Calculations on a (010)-oriented In4GaPSb4 surface [Cm] (thickness t = 8.9 Å) with HISS yield a calculated band gap of 1.59 eV.

Calculations on a (010) film of Ta2NbAsP2 (about 15 Å thick ({10-10} on the underlying hexagonal axes), with V for the outermost Ta) with DFT-HSE06 yield an electronic DOS in a window of about ±0.2 eV centered on the Fermi energy of 0.117 states/eV per atom, a spin polarisation of the electronic states near the Fermi level of 48.38 % and a largest single-site spin moment (m_max) of 1.864 Bohr magnetons.

With DFT-r2SCAN, we obtain for a (110)-oriented HfTiSi4 surface [F222] (thickness t = 4.2 Å) (remark: doubtful: it includes the strain energy of another functional's geometry) a surface energy σ of 1.94 J m-2.

Calculations on LaPt4Zn6 [P-6m2] with DFT (LDA) yield an electronic DOS in a window of about ±0.4 eV centered on the Fermi energy of 0.362 states/eV per atom.

Calculations on SrPdP [I41md] with PET-OMAD-S (machine-learned potential) yield a bulk modulus B0 of 82 GPa.

Calculations on W substituting for Mo in VMo2S4 [P-1] (1 of 8 replaced) with MACE-MPA-0 (machine-learned potential) yield a substitutional energy of 0.43 eV.

Calculations on a neutral vacancy on the Bi sublattice (site 1 of 4) in CaLa2Bi9 [P4/mmm] (relative to the pure elements, supercell of 24 atoms) with DFT-HSE06 (remark: doubtful: it includes the strain energy of another functional's geometry) yield an E_f of 0.38 eV.

Calculations on a neutral vacancy on the Ag sublattice in a sheet of Ag2RuBr6 (supercell of 36 atoms) with HSE12s yield a net μ_spin per cell of 9 Bohr magnetons and a largest single-site spin moment (m_max) of 1.661 Bohr magnetons.

Calculations on a (101)-oriented film of Mg2HfZn3 (≈12-Å-thick layer, film plane {310} in the underlying cubic frame, outermost Mg exchanged for Ca) with HSE12+SOC yield an electronic DOS in a window of about ±0.2 eV centered on the Fermi energy of 0.394 states/eV per atom.

With DFT-r2SCAN, we obtain for a (100)-oriented Zr2Ni2Sn surface [P4_2/mnm] (thickness t = 7.0 Å) an electronic DOS in a window of about ±0.2 eV centered on the Fermi energy of 0.795 states/eV per atom.

With DFT-HSE06, we obtain for the (110) surface of Sc8FeCu2 [C2/m] (4.5 Å film) a work function φ of 2.96 eV.

Calculations on a neutral vacancy on the Se sublattice in Fr2ZnSe2 [Ibam] (supercell of 30 atoms) with DD-r2SCANH yield a calculated widest DOS gap near the Fermi level EF of 2.468 eV and a calculated energy separation between the highest filled and lowest empty states of 2.468 eV.